Relaxed structures from a DFT study of these cases:
- an O vacancy with added N near the interface of amorphous SiO2 on amorphous InGaZnO4 (model 2)
- an O vacancy near the interface of amorphous SiO2 on amorphous InGaZnO4 (model 2)

They can include metastable forms and reference structures, such as a clean host or a free molecule. Learned potentials proposed many of the starting structures, and made any amorphous part.

A periodic cell (Ga20In20NO149Si35Zn20, charge +3), relaxed in r2SCAN:
245
Lattice="11 0 0 0 11 0 0 0 26.7144" pbc="T T T"
In 8.29 5.566 0.027
O 3.621 9.025 0.144
O 6.676 1.305 0.344
O 7.294 3.745 0.576
Zn 10.759 3.539 0.714
O 6.704 6.788 0.756
O 6.716 9.351 0.81
Zn 5.569 10.851 0.783
Zn 8.477 1.146 0.97
Ga 2.51 10.517 1.01
Zn 2.675 7.568 1.229
O 9.811 8.069 1.369
O 1.41 1.009 1.564
O 3.906 6.207 1.678
O 1.409 9.24 1.752
O 4.074 0.073 1.873
Zn 2.375 2.549 1.874
O 9.563 2.516 1.907
O 1.029 4.117 2.096
O 9.014 5.439 2.088
In 8.258 9.076 2.295
O 9.096 10.909 2.329
Zn 10.631 6.639 2.382
Zn 10.75 0.847 2.529
In 5.656 6.602 2.586
In 7.871 3.514 2.701
O 1.45 6.92 2.891
O 3.527 3.401 3
In 2.761 5.305 3.222
O 6.53 2.142 3.494
O 7.357 7.647 3.495
Ga 4.565 10.31 3.533
Ga 1.595 8.642 3.631
O 6.73 5.108 3.686
O 3.503 8.822 3.72
O 6.435 10.306 3.765
In 0.067 3.661 3.875
Ga 8.46 6.019 3.888
Zn 4.735 2.5 4.116
O 0.275 1.653 4.226
O 9.14 4.101 4.424
O 4.395 6.301 4.409
O 10.041 6.781 4.412
O 3.883 0.663 4.601
O 0.835 10.067 4.606
Ga 7.075 0.849 4.661
Zn 1.934 0.861 4.715
O 1.523 4.708 5.113
Zn 6.898 8.703 5.186
Zn 10.04 10.987 5.235
Ga 5.673 5.206 5.377
O 8.661 1.31 5.5
O 1.765 7.837 5.513
Ga 3.697 7.769 5.463
O 4.509 3.721 5.676
O 5.059 9.068 5.932
O 8.55 9.529 5.852
O 6.607 6.78 6.123
Ga 2.716 3.72 6.236
In 0.195 6.395 6.175
O 6.201 1.024 6.348
O 2.334 1.886 6.38
In 9.04 3.313 6.439
O 7.02 4.261 6.381
Ga 1.095 9.484 6.5
In 4.357 0.051 6.638
O 0.037 0.02 6.935
O 9.505 5.365 7.04
O 3.948 6.712 7.016
Ga 7.72 5.848 7.312
O 2.711 9.872 7.264
Zn 7.931 0.536 7.397
Zn 6.13 2.826 7.357
O 10.893 3.094 7.429
O 10.865 8.348 7.427
Ga 0.851 1.538 7.526
Zn 5.535 7.757 7.539
Ga 9.042 8.87 7.513
O 2.756 4.186 7.992
O 8.054 2.37 8.11
O 1.033 6.135 8.194
O 8.17 7.458 8.302
Ga 2.949 6.055 8.41
O 4.387 0.665 8.639
O 8.412 10.189 8.652
Zn 0.15 4.479 8.834
Zn 3.325 2.55 8.925
O 7.173 5.279 9.037
O 5.396 8.854 9.015
O 1.667 1.453 9.148
O 5.37 3.111 9.059
In 3.48 9.758 9.248
Ga 0.629 7.855 9.253
O 2.541 7.771 9.541
Ga 8.596 2.736 9.846
O 4.21 5.865 9.798
Ga 8.689 6.203 9.806
Ga 5.649 4.706 9.949
O 0.492 9.618 10.02
Zn 9.78 10.567 10.027
O 9.956 1.516 10.083
O 9.473 4.415 10.147
O 10.272 7.122 10.217
In 6.889 8.904 10.427
In 5.236 1.383 10.518
Ga 0.661 1.986 10.574
O 1.001 3.836 10.784
O 3.643 2.664 10.886
O 7.342 2.164 11.096
O 3.446 10.624 11.117
Ga 3.689 7.094 11.18
O 7.834 7.104 11.178
O 6.045 10.653 11.336
O 8.661 9.736 11.476
Ga 2.682 3.933 11.692
O 5.893 4.755 11.762
In 1.515 10.126 11.778
Zn 10.524 4.675 11.945
O 5.298 7.916 11.87
O 0.852 1.109 12.143
O 2.979 5.689 12.245
In 9.617 7.961 12.257
O 2.68 8.271 12.285
In 7.577 0.39 12.487
Zn 6.917 3.401 12.689
O 10.759 6.324 12.816
In 6.673 6.407 12.815
In 4.324 9.659 12.846
Zn 1.437 7.052 13.209
O 0.272 9.069 13.309
O 2.501 3.441 13.446
O 6.133 1.857 13.469
O 8.079 4.763 13.5
O 10.314 3.472 13.59
O 9.003 0.747 13.813
O 8.13 7.615 13.82
O 2.415 10.477 13.825
In 0.898 2.102 13.951
O 5.619 10.499 14.191
In 3.426 5.064 14.306
O 5.241 6.219 14.412
Si 1.104 9.849 14.514
Si 9.158 4.122 14.565
Si 5.588 1.018 14.767
O 0.147 0.077 15.008
Si 9.501 0.01 15.136
O 2.134 6.507 15.084
O 4.123 1.535 15.237
O 8.908 9.537 15.312
O 8.268 3.057 15.401
Si 8.136 8.134 15.358
O 3.991 8.245 15.592
O 9.851 5.043 15.716
Si 5.262 7.239 15.715
O 1.616 2.466 15.78
O 6.573 8.138 15.803
O 1.394 8.904 15.779
O 6.583 1.19 16.043
Si 2.495 7.765 16.069
Si 3.144 2.4 16.176
O 3.85 3.976 16.178
O 9.178 0.828 16.475
Si 7.973 1.896 16.485
O 8.882 7.273 16.478
Si 9.408 5.867 17.047
O 5.029 6.231 16.959
Si 4.631 4.744 17.443
O 2.553 7.499 17.643
O 3.168 1.93 17.708
O 5.928 3.917 17.831
O 8.24 5.113 17.872
O 7.991 2.464 17.989
O 10.588 6.184 18.105
O 0.748 0.751 18.424
Si 7.411 3.876 18.484
O 3.638 4.787 18.69
Si 2.017 1.737 18.82
Si 2.587 7.881 19.217
O 9.854 9.747 19.236
O 1.376 3.136 19.31
O 2.987 9.421 19.486
Si 10.844 0.016 19.563
Si 10.849 6.533 19.672
O 1.138 7.49 19.797
O 2.874 1.046 20.017
O 3.67 7.006 20.024
O 7.38 3.909 20.09
Si 3.777 5.412 20.187
O 9.899 1.083 20.371
O 9.662 7.383 20.388
O 0.06 5.128 20.465
Si 2.535 10.561 20.55
Si 9.263 8.937 20.555
O 0.934 10.472 20.649
Si 1.205 4.005 20.657
O 5.194 5.124 20.842
O 7.669 8.976 20.92
O 2.59 4.749 21.052
Si 6.527 4.414 21.361
Si 9.354 0.498 21.787
O 9.781 9.89 21.826
O 7.739 0.445 21.93
O 0.874 2.973 21.867
O 3.155 10.419 22.015
O 7.376 5.484 22.202
Si 7.218 9.907 22.191
O 6.096 3.159 22.288
O 5.626 9.807 22.291
O 9.998 1.399 22.967
Si 4.405 10.568 22.993
Si 0.391 2.18 23.149
O 4.856 1.074 23.363
O 9.581 4.785 23.448
O 8.95 7.25 23.431
Si 8.272 5.769 23.497
Si 5.419 2.562 23.597
O 7.791 9.544 23.686
O 1.432 1.108 23.828
O 4.121 3.431 24.12
O 0.91 5.811 24.294
O 0.32 3.215 24.423
Si 8.862 8.553 24.375
O 3.962 9.885 24.398
Si 10.728 4.726 24.55
O 6.495 2.618 24.834
O 3.128 7.327 24.78
O 7.485 5.52 24.87
O 10.264 9.158 24.868
Si 4.007 8.583 25.331
Si 1.522 1.098 25.43
Si 2.042 6.268 25.357
O 5.556 8.106 25.394
Si 3.549 3.505 25.619
O 8.169 8.035 25.796
O 2.75 4.879 25.887
O 2.576 2.212 25.999
O 1.648 10.616 26.037
O 10.2 4.839 26.104
O 10.018 0.972 26.229
N 10.986 1.732 26.289
Si 6.304 2.784 26.43
Si 6.714 8.079 26.481
O 1.311 7.042 26.593
O 4.761 3.255 26.688
In 0.125 8.824 26.657

A periodic cell (Ga20In20NO149Si35Zn20, charge +1), relaxed in r2SCAN:
245
Lattice="11 0 0 0 11 0 0 0 26.7144" pbc="T T T"
O 4.772 3.27 0.012
In 0.105 9.182 0.027
O 3.73 9.021 0.202
O 10.324 0.388 0.442
O 6.805 1.372 0.395
Zn 10.684 3.321 0.512
O 7.269 3.845 0.578
O 6.694 6.828 0.762
O 6.927 9.424 0.802
Zn 5.73 10.874 0.758
Zn 8.588 1.063 1.114
Ga 2.655 10.532 1.144
Zn 2.641 7.59 1.216
O 9.841 8.337 1.487
Zn 2.337 2.636 1.623
O 3.863 6.217 1.673
O 1.503 9.236 1.782
O 4.284 0.035 1.869
O 0.984 4.102 1.928
O 9.522 2.603 1.977
O 9.005 5.562 2.069
O 1.781 0.889 2.188
Zn 10.585 6.755 2.312
Zn 10.838 0.769 2.416
In 8.267 9.191 2.506
In 5.61 6.629 2.576
In 7.809 3.555 2.686
O 9.007 0.043 2.935
O 1.385 6.905 2.905
O 3.428 3.375 2.975
In 2.692 5.278 3.174
O 6.511 2.138 3.466
O 7.293 7.657 3.528
Ga 4.602 10.267 3.537
In 10.949 3.638 3.648
Ga 1.585 8.641 3.621
O 6.687 5.123 3.662
O 3.512 8.794 3.707
O 6.449 10.257 3.791
Ga 8.434 6.064 3.865
Zn 4.7 2.489 4.017
O 0.185 1.698 4.225
Zn 1.96 0.924 4.316
O 9.108 4.193 4.408
O 4.352 6.28 4.402
O 9.954 6.905 4.449
O 3.905 0.652 4.532
Ga 7.107 0.835 4.601
O 0.836 10.077 4.565
Zn 10.07 0.177 5.023
O 1.438 4.686 5.046
Zn 6.819 8.687 5.24
Ga 5.633 5.179 5.35
Ga 3.655 7.749 5.441
O 8.613 1.359 5.535
O 1.732 7.84 5.503
O 4.479 3.692 5.623
O 4.974 9.065 5.956
O 8.365 9.602 5.979
Ga 2.66 3.678 6.124
In 0.177 6.374 6.091
O 6.556 6.757 6.146
O 6.159 0.989 6.297
O 2.316 1.836 6.257
In 9.017 3.302 6.385
O 6.992 4.247 6.373
Ga 1.015 9.53 6.432
In 4.241 0.117 6.561
O 10.911 0.028 6.869
O 3.899 6.7 7.006
O 9.493 5.346 7.094
O 2.616 9.918 7.248
Zn 7.926 0.449 7.304
Zn 6.126 2.753 7.3
Ga 7.683 5.821 7.309
Ga 0.837 1.51 7.397
O 10.857 3.06 7.385
O 10.828 8.357 7.412
Zn 5.47 7.747 7.525
Ga 9.013 8.863 7.522
O 2.724 4.147 7.894
O 8.036 2.315 8.085
O 1.002 6.128 8.148
O 8.146 7.442 8.317
Ga 2.903 5.99 8.36
O 4.353 0.649 8.594
Zn 10.994 4.516 8.684
O 8.348 10.149 8.725
Zn 3.289 2.544 8.857
O 5.356 3.083 9.01
O 7.141 5.268 9.044
O 5.352 8.793 9.04
O 1.621 1.454 9.06
Ga 0.609 7.842 9.198
In 3.449 9.74 9.177
O 2.52 7.753 9.519
Ga 8.565 2.717 9.798
O 4.136 5.79 9.781
Ga 8.669 6.196 9.79
Ga 5.611 4.67 9.917
O 0.479 9.604 9.997
Zn 9.79 10.575 10.001
O 9.921 1.514 10.122
O 9.447 4.402 10.122
O 10.27 7.105 10.203
In 6.969 8.948 10.297
In 5.206 1.352 10.447
Ga 0.651 1.996 10.503
O 3.624 2.656 10.831
O 0.99 3.825 10.794
O 7.313 2.164 11.073
Ga 3.662 7.087 11.123
O 3.445 10.615 11.06
O 7.829 7.127 11.159
O 6.051 10.635 11.294
O 8.683 9.742 11.482
Ga 2.676 3.926 11.654
O 5.868 4.747 11.74
In 1.517 10.122 11.735
Zn 10.526 4.669 11.902
O 5.267 7.876 11.85
O 0.865 1.11 12.083
O 2.952 5.688 12.226
In 9.614 7.952 12.232
O 2.664 8.271 12.249
In 7.588 0.403 12.426
Zn 6.892 3.394 12.66
O 10.742 6.307 12.812
In 6.651 6.416 12.768
In 4.347 9.646 12.758
Zn 1.431 7.039 13.157
O 0.269 9.058 13.283
O 2.538 3.418 13.418
O 6.137 1.839 13.459
O 8.056 4.742 13.502
O 10.309 3.464 13.583
O 8.97 0.714 13.814
O 8.13 7.581 13.815
O 2.41 10.483 13.784
In 0.91 2.094 13.89
O 5.578 10.476 14.17
In 3.43 5.062 14.265
O 5.248 6.2 14.405
Si 1.107 9.844 14.474
Si 9.145 4.1 14.554
Si 5.58 0.992 14.742
O 0.141 0.062 14.979
O 2.134 6.499 15.056
Si 9.497 10.978 15.119
O 4.127 1.531 15.231
O 8.931 9.494 15.316
O 8.264 3.026 15.394
Si 8.142 8.098 15.35
O 3.998 8.225 15.596
O 1.606 2.446 15.735
O 9.829 5.008 15.732
Si 5.267 7.218 15.705
O 1.407 8.905 15.745
O 6.577 8.119 15.8
O 6.579 1.146 16.022
Si 2.493 7.754 16.04
Si 3.128 2.392 16.15
O 3.825 3.974 16.163
O 9.172 0.791 16.464
Si 7.965 1.857 16.465
O 8.865 7.233 16.488
O 5.037 6.21 16.953
Si 9.387 5.828 17.066
Si 4.627 4.722 17.425
O 2.526 7.484 17.617
O 3.145 1.928 17.685
O 5.918 3.873 17.789
O 8.22 5.069 17.894
O 7.975 2.418 17.976
O 10.555 6.142 18.143
O 0.75 0.749 18.454
Si 7.384 3.822 18.481
O 3.659 4.766 18.691
Si 2.029 1.727 18.831
Si 2.58 7.869 19.19
O 1.408 3.127 19.34
O 9.877 9.74 19.293
O 2.986 9.406 19.458
Si 10.866 0.013 19.61
Si 10.852 6.501 19.705
O 1.143 7.464 19.786
O 2.918 1.021 19.995
O 3.678 7.004 19.985
O 7.319 3.828 20.087
Si 3.8 5.415 20.18
O 9.94 1.076 20.433
O 9.688 7.375 20.432
O 0.095 5.102 20.502
Si 2.575 10.542 20.548
Si 9.306 8.935 20.627
Si 1.246 3.975 20.707
O 0.978 10.463 20.669
O 5.229 5.178 20.828
O 7.717 8.999 21
O 2.629 4.75 21.06
Si 6.527 4.413 21.371
Si 9.447 0.503 21.879
O 0.973 2.917 21.899
O 9.853 9.884 21.886
O 7.83 0.458 22.034
O 3.213 10.383 22
O 7.454 5.46 22.15
O 6.024 3.224 22.342
O 5.683 9.854 22.35
Si 7.276 9.929 22.283
O 10.124 1.404 23.026
Si 4.423 10.583 23.027
O 4.829 1.109 23.342
Si 0.508 2.206 23.259
O 9.655 4.818 23.423
O 8.97 7.259 23.406
Si 8.322 5.762 23.472
Si 5.361 2.591 23.649
O 7.839 9.533 23.764
O 1.533 1.184 24.017
O 4.048 3.415 24.2
O 0.936 5.926 24.307
O 0.466 3.344 24.418
Si 8.939 8.528 24.406
O 3.99 9.905 24.425
Si 10.788 4.8 24.552
O 7.509 5.49 24.82
O 3.218 7.36 24.827
O 6.456 2.617 24.863
O 10.332 9.143 24.863
Si 2.044 6.383 25.399
O 5.67 8.226 25.411
Si 4.089 8.618 25.386
Si 1.377 1.185 25.647
Si 3.514 3.571 25.713
O 8.264 7.942 25.817
O 2.76 4.979 25.927
O 10.212 4.87 26.089
O 2.488 2.351 26.225
O 1.8 10.726 26.212
N 10.859 1.561 26.349
Si 6.328 2.817 26.465
Si 6.816 8.129 26.518
O 1.283 7.208 26.571
In 8.311 5.612 26.709

A periodic cell (Ga20In20NO149Si35Zn20, charge +4, net moment 1 μB), relaxed in r2SCAN:
245
Lattice="11 0 0 0 11 0 0 0 26.7144" pbc="T T T"
In 8.285 5.571 0.014
O 3.627 9.023 0.143
O 6.679 1.308 0.354
O 7.305 3.745 0.575
Zn 10.754 3.548 0.701
Zn 5.569 10.841 0.738
O 6.702 6.786 0.765
O 6.726 9.351 0.805
Zn 8.474 1.154 0.992
Ga 2.518 10.514 1.019
Zn 2.682 7.565 1.223
O 9.819 8.101 1.393
O 1.434 0.994 1.622
O 3.909 6.208 1.697
Zn 2.384 2.576 1.807
O 1.424 9.227 1.755
O 4.094 0.066 1.857
O 9.578 2.527 1.919
O 1.034 4.125 2.075
O 9.014 5.456 2.093
In 8.249 9.09 2.302
Zn 10.629 6.65 2.381
O 9.076 10.934 2.38
Zn 10.752 0.845 2.523
In 5.664 6.606 2.596
In 7.882 3.531 2.698
O 1.442 6.914 2.909
O 3.477 3.382 3.043
In 2.761 5.306 3.225
O 6.539 2.152 3.479
O 7.36 7.656 3.518
Ga 4.572 10.302 3.508
Ga 1.592 8.643 3.626
O 6.741 5.115 3.707
O 3.502 8.819 3.73
In 0.07 3.651 3.846
O 6.439 10.291 3.766
Ga 8.468 6.031 3.892
Zn 4.749 2.506 4.095
O 0.266 1.648 4.246
O 9.156 4.109 4.428
O 4.413 6.297 4.428
O 10.031 6.805 4.443
O 3.892 0.66 4.572
Ga 7.08 0.845 4.629
O 0.842 10.067 4.613
Zn 1.955 0.873 4.654
O 1.517 4.702 5.119
Zn 10.082 0.04 5.216
Zn 6.898 8.707 5.207
Ga 5.695 5.209 5.396
O 8.658 1.304 5.479
O 1.758 7.833 5.528
Ga 3.693 7.765 5.457
O 4.536 3.709 5.689
O 5.051 9.058 5.948
O 8.505 9.568 5.946
Ga 2.728 3.704 6.21
In 0.204 6.38 6.172
O 6.637 6.786 6.185
O 6.198 1.01 6.32
O 2.351 1.865 6.364
In 9.04 3.281 6.42
O 7.042 4.266 6.403
Ga 1.096 9.475 6.5
In 4.341 0.06 6.604
O 3.93 6.701 7.016
O 0.016 10.995 6.953
O 9.544 5.32 7.078
Zn 6.124 2.803 7.322
Ga 7.76 5.834 7.345
O 2.704 9.89 7.268
Zn 7.912 0.467 7.354
O 10.884 3.044 7.428
Ga 0.869 1.508 7.505
Zn 5.507 7.744 7.535
O 10.887 8.346 7.48
Ga 9.071 8.873 7.556
O 2.728 4.171 7.971
O 8.044 2.316 8.09
O 1.022 6.136 8.237
Ga 2.936 6.031 8.4
O 8.315 7.41 8.379
O 4.411 0.663 8.617
O 8.362 10.155 8.714
Zn 0.119 4.46 8.77
Zn 3.322 2.548 8.899
O 5.371 3.115 9.031
O 5.397 8.817 9.028
O 1.682 1.414 9.135
O 7.164 5.303 9.067
In 3.506 9.77 9.227
Ga 0.655 7.844 9.281
O 2.554 7.794 9.543
Ga 8.567 2.708 9.815
O 4.178 5.84 9.8
Ga 5.633 4.699 9.935
Ga 8.687 6.178 9.87
Zn 9.758 10.606 10.04
O 9.956 1.532 10.088
O 0.418 9.577 10.086
O 9.447 4.396 10.151
O 10.353 7.06 10.377
In 6.923 8.955 10.385
In 5.232 1.397 10.487
Ga 0.679 1.975 10.545
O 0.994 3.824 10.767
O 3.644 2.692 10.862
O 7.319 2.169 11.088
O 3.442 10.65 11.095
Ga 3.71 7.105 11.157
O 7.868 7.158 11.206
O 6.026 10.662 11.328
O 8.638 9.8 11.514
Ga 2.677 3.958 11.667
O 5.887 4.78 11.749
In 1.529 10.136 11.766
Zn 10.465 4.513 11.912
O 5.313 7.919 11.867
O 0.836 1.105 12.127
O 2.952 5.719 12.241
In 9.566 8.081 12.307
O 2.706 8.302 12.251
In 7.517 0.421 12.525
O 10.825 6.324 12.537
Zn 6.9 3.418 12.665
In 6.668 6.421 12.808
In 4.352 9.684 12.807
Zn 1.497 7.085 13.174
O 0.293 8.973 13.333
O 2.496 3.451 13.419
O 6.104 1.905 13.481
O 8.106 4.753 13.456
O 10.347 3.513 13.615
O 8.989 0.797 13.801
O 2.391 10.471 13.804
In 0.922 2.087 13.934
O 8.197 7.533 13.859
O 5.634 10.537 14.166
In 3.421 5.055 14.306
O 5.236 6.202 14.4
Si 1.097 9.835 14.517
Si 9.149 4.137 14.57
Si 5.574 1.049 14.775
O 0.122 0.061 14.963
O 2.098 6.528 15.033
Si 9.477 0.031 15.111
O 4.1 1.532 15.243
O 8.869 9.555 15.231
O 8.286 3.071 15.414
Si 8.137 8.137 15.374
O 3.979 8.226 15.573
O 9.813 5.13 15.676
Si 5.253 7.225 15.703
O 1.602 2.472 15.765
O 6.561 8.132 15.755
O 1.396 8.92 15.796
O 6.576 1.218 16.041
Si 2.482 7.761 16.063
Si 3.124 2.402 16.186
O 3.829 3.98 16.177
O 9.164 0.821 16.466
Si 7.973 1.905 16.495
O 8.879 7.338 16.538
O 5.027 6.224 16.949
Si 9.392 5.901 17.058
Si 4.629 4.738 17.445
O 2.543 7.467 17.627
O 3.146 1.932 17.712
O 5.931 3.904 17.8
O 8.222 5.121 17.849
O 8.004 2.472 17.994
O 10.585 6.173 18.106
O 0.735 0.754 18.431
Si 7.404 3.882 18.48
O 3.65 4.775 18.698
Si 2.004 1.733 18.837
Si 2.582 7.873 19.204
O 9.842 9.749 19.241
O 1.372 3.136 19.323
O 2.977 9.415 19.457
Si 10.838 0.011 19.574
Si 10.844 6.528 19.677
O 1.137 7.481 19.787
O 2.87 1.035 20.018
O 3.674 7.005 20.005
O 7.361 3.922 20.081
Si 3.775 5.414 20.194
O 9.904 1.078 20.393
O 9.657 7.381 20.384
O 0.049 5.125 20.47
Si 2.535 10.544 20.542
Si 9.259 8.934 20.562
O 0.935 10.455 20.645
Si 1.2 4.008 20.669
O 5.185 5.133 20.862
O 7.668 8.974 20.931
O 2.581 4.762 21.054
Si 6.522 4.421 21.366
Si 9.364 0.488 21.808
O 9.787 9.879 21.836
O 0.875 2.98 21.882
O 7.749 0.439 21.956
O 3.159 10.391 22.004
O 7.387 5.488 22.192
Si 7.22 9.902 22.206
O 6.096 3.166 22.296
O 5.629 9.803 22.301
O 10.02 1.38 22.988
Si 4.402 10.564 22.988
Si 0.402 2.18 23.163
O 4.842 1.077 23.346
O 9.584 4.776 23.446
O 8.964 7.24 23.439
Si 8.276 5.762 23.493
Si 5.412 2.558 23.596
O 7.789 9.528 23.701
O 1.463 1.126 23.843
O 4.111 3.421 24.13
O 0.914 5.808 24.295
O 0.32 3.213 24.439
Si 8.868 8.541 24.383
O 3.964 9.892 24.402
Si 10.729 4.728 24.549
O 6.484 2.606 24.838
O 3.129 7.331 24.778
O 7.478 5.508 24.859
O 10.264 9.159 24.877
Si 4.012 8.584 25.328
Si 1.527 1.111 25.446
Si 2.044 6.273 25.355
O 5.561 8.107 25.394
Si 3.553 3.515 25.631
O 8.179 8.009 25.805
O 2.757 4.89 25.896
O 2.567 2.233 26.046
O 10.197 4.853 26.103
O 1.649 10.631 26.056
O 10.014 0.972 26.244
N 10.979 1.736 26.294
Si 6.306 2.785 26.433
Si 6.719 8.072 26.482
O 1.313 7.043 26.596
O 4.766 3.264 26.7
In 0.13 8.825 26.658

A periodic cell (Ga20In20NO149Si35Zn20, charge +2, net moment 1 μB), relaxed in r2SCAN:
245
Lattice="11 0 0 0 11 0 0 0 26.7144" pbc="T T T"
O 4.754 3.258 0.021
O 10.196 0.549 0.084
O 3.713 9.024 0.193
O 6.739 1.336 0.385
Zn 10.674 3.429 0.588
O 7.277 3.799 0.578
O 6.693 6.819 0.747
O 6.893 9.411 0.786
Zn 5.658 10.832 0.753
Zn 8.516 1.075 1.102
Zn 2.666 7.577 1.227
Ga 2.602 10.526 1.159
O 9.837 8.263 1.451
Zn 2.333 2.619 1.679
O 3.884 6.2 1.67
O 1.466 9.215 1.768
O 4.22 0.05 1.882
O 9.544 2.554 1.96
O 0.976 4.085 1.969
O 1.653 0.891 2.143
O 9.004 5.517 2.059
Zn 10.595 6.713 2.338
In 8.266 9.152 2.448
Zn 10.763 0.832 2.539
In 5.632 6.617 2.571
O 9.017 0.015 2.737
In 7.838 3.541 2.695
O 1.41 6.897 2.892
O 3.432 3.375 2.988
In 2.731 5.292 3.205
O 6.517 2.142 3.472
O 7.315 7.65 3.513
Ga 1.573 8.629 3.631
Ga 4.597 10.273 3.551
In 0.009 3.654 3.749
O 6.703 5.117 3.664
O 3.496 8.804 3.697
O 6.455 10.277 3.779
Ga 8.444 6.044 3.869
Zn 4.707 2.496 4.034
O 0.168 1.696 4.314
Zn 1.936 0.905 4.387
O 9.12 4.163 4.405
O 4.371 6.295 4.397
O 9.993 6.856 4.417
O 3.889 0.66 4.54
Ga 7.075 0.849 4.636
O 0.819 10.072 4.579
O 1.471 4.693 5.065
Zn 10.042 0.097 5.156
Zn 6.855 8.699 5.223
Ga 5.648 5.195 5.357
Ga 3.67 7.766 5.442
O 8.61 1.343 5.537
O 1.741 7.837 5.498
O 4.488 3.707 5.626
O 5 9.084 5.922
O 8.467 9.573 5.898
In 0.174 6.386 6.13
O 6.574 6.776 6.13
Ga 2.683 3.684 6.159
O 6.155 1.008 6.32
O 2.329 1.841 6.28
In 9.032 3.312 6.407
O 7 4.261 6.369
Ga 1.045 9.515 6.456
In 4.246 0.127 6.581
O 10.958 0.016 6.923
O 3.919 6.711 6.998
O 9.492 5.359 7.054
O 2.655 9.891 7.247
Zn 6.124 2.794 7.318
Ga 7.697 5.841 7.303
Zn 7.907 0.502 7.356
Ga 0.849 1.525 7.429
O 10.879 3.081 7.401
O 10.843 8.348 7.41
Zn 5.492 7.764 7.516
Ga 9.026 8.874 7.508
O 2.737 4.163 7.92
O 8.04 2.352 8.093
O 1.016 6.128 8.164
O 8.16 7.455 8.303
Ga 2.924 6.02 8.369
O 4.359 0.662 8.608
O 8.361 10.169 8.682
Zn 0.099 4.481 8.772
Zn 3.303 2.553 8.883
O 5.36 3.099 9.026
O 7.156 5.278 9.033
O 5.37 8.822 9.018
O 1.64 1.46 9.08
Ga 0.619 7.848 9.215
In 3.464 9.749 9.198
O 2.531 7.762 9.518
Ga 8.576 2.73 9.816
O 4.167 5.821 9.776
Ga 8.683 6.2 9.787
Ga 5.63 4.689 9.923
O 0.483 9.612 9.997
Zn 9.782 10.571 9.998
O 9.931 1.514 10.099
O 9.457 4.409 10.132
O 10.274 7.112 10.203
In 6.934 8.926 10.344
In 5.214 1.366 10.473
Ga 0.654 1.986 10.519
O 3.627 2.66 10.85
O 0.989 3.833 10.765
O 7.322 2.164 11.077
Ga 3.675 7.091 11.135
O 3.443 10.621 11.075
O 7.834 7.114 11.16
O 6.046 10.642 11.301
O 8.672 9.737 11.466
Ga 2.671 3.932 11.659
O 5.88 4.752 11.742
In 1.514 10.124 11.744
O 5.285 7.895 11.841
Zn 10.517 4.667 11.919
O 0.859 1.112 12.098
O 2.963 5.689 12.222
In 9.616 7.954 12.236
O 2.672 8.271 12.254
In 7.582 0.397 12.441
Zn 6.898 3.397 12.669
O 10.75 6.311 12.807
In 6.661 6.413 12.781
In 4.336 9.651 12.783
Zn 1.435 7.043 13.166
O 0.269 9.063 13.283
O 2.507 3.434 13.418
O 6.134 1.843 13.456
O 8.059 4.747 13.506
O 10.304 3.464 13.582
O 8.977 0.71 13.811
O 8.133 7.59 13.812
O 2.41 10.48 13.791
In 0.9 2.094 13.911
O 5.59 10.482 14.169
In 3.425 5.061 14.273
O 5.24 6.211 14.396
Si 1.105 9.845 14.481
Si 9.145 4.102 14.56
Si 5.58 0.998 14.744
O 0.143 0.067 14.983
O 2.132 6.501 15.057
Si 9.498 10.978 15.123
O 4.123 1.534 15.222
O 8.938 9.493 15.319
O 8.263 3.026 15.395
Si 8.139 8.104 15.351
O 3.992 8.232 15.589
O 1.609 2.453 15.747
O 9.832 5.011 15.732
Si 5.263 7.228 15.699
O 1.398 8.903 15.749
O 6.571 8.132 15.786
O 6.575 1.153 16.024
Si 2.49 7.757 16.042
Si 3.134 2.394 16.153
O 3.833 3.974 16.161
O 9.17 0.793 16.465
Si 7.963 1.859 16.469
O 8.847 7.229 16.488
O 5.04 6.217 16.945
Si 9.387 5.83 17.066
Si 4.631 4.73 17.422
O 2.531 7.485 17.618
O 3.156 1.923 17.686
O 5.921 3.884 17.796
O 8.233 5.066 17.905
O 7.973 2.417 17.979
O 10.561 6.159 18.131
O 0.748 0.754 18.448
Si 7.388 3.823 18.485
O 3.655 4.779 18.683
Si 2.029 1.731 18.823
Si 2.579 7.876 19.189
O 1.406 3.136 19.319
O 9.871 9.75 19.285
O 2.983 9.416 19.451
Si 10.863 0.019 19.603
Si 10.852 6.514 19.692
O 1.14 7.478 19.785
O 2.906 1.033 20.001
O 3.674 7.012 19.991
O 7.32 3.82 20.092
Si 3.796 5.422 20.172
O 9.937 1.082 20.432
O 9.683 7.38 20.423
O 0.09 5.112 20.488
Si 2.568 10.548 20.54
Si 9.298 8.938 20.611
Si 1.242 3.989 20.679
O 0.97 10.469 20.667
O 5.223 5.175 20.822
O 7.709 9 20.988
O 2.624 4.753 21.052
Si 6.516 4.408 21.364
Si 9.434 0.499 21.867
O 0.96 2.927 21.873
O 9.842 9.883 21.879
O 7.818 0.459 22.031
O 3.206 10.384 21.994
O 7.439 5.454 22.151
O 6.01 3.22 22.34
Si 7.27 9.926 22.271
O 5.678 9.84 22.357
O 10.114 1.393 23.028
Si 4.416 10.573 23.017
Si 0.494 2.209 23.216
O 4.822 1.097 23.352
O 9.642 4.802 23.417
O 8.969 7.246 23.401
Si 8.311 5.753 23.464
Si 5.355 2.581 23.642
O 7.842 9.532 23.753
O 1.523 1.166 23.969
O 4.033 3.394 24.201
O 0.936 5.901 24.3
O 0.445 3.315 24.407
Si 8.932 8.52 24.389
O 3.965 9.901 24.419
Si 10.78 4.783 24.536
O 7.502 5.485 24.818
O 3.208 7.348 24.822
O 6.443 2.619 24.863
O 10.335 9.122 24.853
Si 2.05 6.355 25.384
O 5.651 8.213 25.395
Si 4.074 8.613 25.374
Si 1.454 1.161 25.582
Si 3.513 3.561 25.712
O 8.255 7.947 25.805
O 2.751 4.958 25.933
O 10.205 4.869 26.076
O 2.468 2.336 26.221
O 1.768 10.714 26.205
N 10.919 1.604 26.384
Si 6.307 2.795 26.465
Si 6.802 8.118 26.495
O 1.299 7.162 26.577
In 8.29 5.593 26.705
In 0.129 9.029 26.707
